Calculated properties

Sc5Te4 (I4/m) | r²SCAN+rVV10 (remark: the magnetic order is undecided) | total magnetic moment per atom: 0.47 Bohr magnetons per atom
NbO(PO4) (P4/nmm) | HSE06 | total magnetic moment per atom: 0.00 Bohr magnetons per atom
LaPtGe (I4₁md) | r2SCAN | total magnetic moment per atom: 0.00 Bohr magnetons per atom
tetragonal BaTiO3 (P4mm) | r²SCAN+rVV10 | total magnetic moment per atom: 0.00 Bohr magnetons per atom
VO (Pmmn) | r2SCAN | total magnetic moment per atom: 0.00 Bohr magnetons per atom
Ca3VN3 (Cmcm) | r2SCAN | total magnetic moment per atom: 0.00 Bohr magnetons per atom
La11Mg9Co4 (Cmmm) | r2SCAN (remark: the magnetic order is undecided) | total magnetic moment per atom: 0.14 Bohr magnetons per atom
BaZnPb (P6₃/mmc) | vdW-DF3-opt2 | total magnetic moment per atom: 0.00 Bohr magnetons per atom
MnGe₂O₆ (P4₂/mnm) | r²SCAN+U | total magnetic moment per atom: 0.33 Bohr magnetons per atom
Co3Al (Fm-3m) | r2SCAN | total magnetic moment per atom: 1.22 Bohr magnetons per atom
Zr3S (Cmcm) | r2SCAN | total magnetic moment per atom: 0.00 Bohr magnetons per atom
RhAg₇ (Fm3̄m) | r2SCAN | total magnetic moment per atom: 0.00 Bohr magnetons per atom
Ca₂Au₃Ga₂ (Cmcm) | PBEsol | total magnetic moment per atom: 0.00 Bohr magnetons per atom
Y4Sb3Te (Pmmm) | PBEsol | total magnetic moment per atom: 0.00 Bohr magnetons per atom
NaV₃O₇ (Pmn2₁) | r²SCAN+U | total magnetic moment per atom: 0.00 Bohr magnetons per atom
Y₂O₂Se (I4/mmm) | r²SCAN+rVV10 | total magnetic moment per atom: 0.00 Bohr magnetons per atom
Mg2RhAg (P4/mmm) | r2SCAN | total magnetic moment per atom: 0.00 Bohr magnetons per atom
Sn(PO4)F (Pnma) | r2SCAN | total magnetic moment per atom: 0.00 Bohr magnetons per atom
In₃AsSe₆ (P1̄) | r²SCAN+rVV10 | total magnetic moment per atom: 0.00 Bohr magnetons per atom
MgGa₂GeN₄ (I4̄2m) | r2SCAN | total magnetic moment per atom: 0.00 Bohr magnetons per atom
L21 Ni₂VAl | r2SCAN | total magnetic moment per atom: 0.00 Bohr magnetons per atom
Sr₃Ta₆Si₄O₂₆ (P6̄2m) | HSE06 | total magnetic moment per atom: 0.00 Bohr magnetons per atom
LaTl₂Bi₂ (Cmcm) | r²SCAN+rVV10 | total magnetic moment per atom: 0.00 Bohr magnetons per atom
ordered GaSb₀.₅P₀.₅ (P4̄m2) | HSEsol | total magnetic moment per atom: 0.00 Bohr magnetons per atom